| crystal | space group | case | method | remark | result |
|---|---|---|---|---|---|
| Ca2Pd3Zn | R-3m, No. 166 | - | optB88-vdW | - | mean density of states in a window of roughly ±0.4 eV centred on EF 0.348 states/eV per atom |
| PtNiS4 | P-1, No. 2 | - | r2SCAN+D3(BJ) | - | mean density of states in a window of roughly ±0.4 eV centred on EF 0.293 states/eV per atom; Voigt–Reuss–Hill shear modulus 34.08 GPa; isotropic Young's modulus in the Voigt–Reuss–Hill (VRH) scheme 83.75 GPa; Poisson's ratio (Voigt–Reuss–Hill average) 0.229 |
| MnAl12 | Im-3 | Re substituting for Mn, 1 in 4 | r2SCAN+rVV10 | - | mean density of states in a window of roughly ±0.4 eV centred on EF 0.266 states/eV per atom |
| FeMn2S4 | Cm, No. 8 | Zn substitutional on Mn (Zn_Mn) (6-fold site), 1 in 8 | DFT-HSE06 | - | mean density of states in a window of roughly ±0.4 eV centred on EF 0.066 states/eV per atom; spin polarization near the Fermi level 17.46 %; total spin magnetic moment of the cell 1 Bohr magnetons; largest single-site spin moment (m_max) 4.434 Bohr magnetons |
| Zr3Ni4Si4 | Immm, No. 71 | Hf substitutional on Zr (Hf_Zr) (12-fold site), 1 in 9 | HSE03 | - | mean density of states in a window of roughly ±0.4 eV centred on EF 0.294 states/eV per atom |
| La2CoPd3Ge4 | P4mm | - | HSE12 | - | mean density of states in a window of roughly ±0.4 eV centred on EF 0.426 states/eV per atom |
| Mg3Ir2PtIn3 | P-62m, No. 189 | neutral Mg monovacancy (V_Mg), 27-atom cell | r2SCAN+SOC | - | mean density of states in a window of roughly ±0.4 eV centred on EF 0.435 states/eV per atom |
| TiMo3S2Te6 | P3m1, No. 156 | neutral S monovacancy (V_S) (site 1 of 2), 36-atom cell | TM | - | mean density of states in a window of roughly ±0.4 eV centred on EF 0.434 states/eV per atom |
| La2Zn4Al3Si | C222 | Au substituting for Zn (site 2 of 3), 1 in 12 | TM | - | mean density of states in a window of roughly ±0.4 eV centred on EF 0.297 states/eV per atom |
| Ti2PtAl3 | Cmmm, No. 65 | neutral Pt monovacancy (V_Pt), 36-atom cell | r2SCAN+SOC | - | mean density of states in a window of roughly ±0.4 eV centred on EF 0.627 states/eV per atom |
| BaLaZn2Si2 | P-3m1 | - | WC | - | mean density of states in a window of roughly ±0.4 eV centred on EF 0.514 states/eV per atom |
| Mg4As2N | Fmmm, No. 69 | - | DFT-HSE06 | - | mean density of states in a window of roughly ±0.4 eV centred on EF 0.386 states/eV per atom |
| Sc4Ir7Ge6 | Im-3m, No. 229 | - | LDA (VWN) | - | mean density of states in a window of roughly ±0.4 eV centred on EF 0.409 states/eV per atom |
| UCo2Ge2 | I4/mmm, No. 139 | - | DFT-r2SCAN | - | mean density of states in a window of roughly ±0.4 eV centred on EF 1.155 states/eV per atom; spin polarization near the Fermi level 40.56 %; largest single-site spin moment (m_max) 2.248 Bohr magnetons |
| Co3Ni3Si4 | Pmm2, No. 25 | Pd substitutional on Ni (Pd_Ni) (next to 2 Co, 3 Ni and 6 Si), 1 in 12 | HSE12s | - | mean density of states in a window of roughly ±0.4 eV centred on EF 0.222 states/eV per atom; spin polarization near the Fermi level 0.19 %; total spin magnetic moment of the cell 21.39 Bohr magnetons; largest single-site spin moment (m_max) 2.126 Bohr magnetons |
| TaNiSi | Pnma, No. 62 | neutral Si-on-Ni antisite defect (Si_Ni), 24-atom cell | DFT-HSE06 | - | mean density of states in a window of roughly ±0.4 eV centred on EF 0.299 states/eV per atom |
| WSi4C5 | R3m | neutral O interstitial, 40-atom cell | GFN1-xTB (tight binding) | - | mean density of states in a window of roughly ±0.4 eV centred on EF 0.143 states/eV per atom |
| Ta8Mo | I4/mmm, No. 139 | neutral C at an interstitial site (C_i), 27-atom cell | rev-vdW-DF2 | doubtful | mean density of states in a window of roughly ±0.4 eV centred on EF 1.040 states/eV per atom |
| Mn2PdN | C2/m, No. 12 | - | DFT-r2SCAN | - | mean density of states in a window of roughly ±0.4 eV centred on EF 0.413 states/eV per atom; largest single-site spin moment (m_max) 3.598 Bohr magnetons |
| Ca8Sb5Te | I-4, No. 82 | Sn substitutional on Sb (Sn_Sb) (site 1 of 2), 1 in 10 | DFT-PBEsol | doubtful: the average over energy may be far from the value at the Fermi level itself, and can even change the other way | mean density of states in a window of roughly ±0.4 eV centred on EF 0.382 states/eV per atom |
| Sr4SbAs | P4/mmm, No. 123 | - | HSE12 | - | mean density of states in a window of roughly ±0.4 eV centred on EF 0.388 states/eV per atom |
| Hf10PtSb5 | C2, No. 5 | neutral Sb-on-Hf antisite defect (Sb_Hf) (15-fold site), 32-atom cell | DFT-HSE06 | - | mean density of states in a window of roughly ±0.4 eV centred on EF 0.475 states/eV per atom |
| L12 VIr3 | - | W substitutional on vanadium (W_V), 1 in 8 | rev-vdW-DF2 | - | mean density of states in a window of roughly ±0.4 eV centred on EF 0.694 states/eV per atom |
| SrCaN4 | C2, No. 5 | Eu substitutional on Sr (Eu_Sr), 1 in 4 | DFT-HSE06 | doubtful: the cells may be in different spin or electronic states, so their differences needn't come from the stated change | mean density of states in a window of roughly ±0.4 eV centred on EF 0.015 states/eV per atom |